Within PBE+SOC, Ta2SiGe3 [Amm2] is found to have a DOS within ~0.2 eV of E_F of 0.281 states/eV per atom.

Ti4AlInN2 [P-6m2] was studied in r2SCAN meta-GGA, where its DOS within ~0.2 eV of E_F equals 0.471 states/eV per atom.